{"compound": "bixbyite In2O3", "space_group": "Ia-3", "system": "Mn on In's site, C2-symmetric In site, charge +2, 2 unpaired electrons, no free-carrier scattering", "method": "PBEsol (partly with r²SCAN force constants) + T-matrix and Boltzmann transport", "remark": "the same calculation in r2SCAN missed its lab check on dopants that give free carriers; the defect's scattering is probably a little low; leaves out scattering by the defect's spin or reorientation", "defect concentration for a 10% reduction in lattice thermal conductivity at 300 K [cm^-3]": 6.9e+19}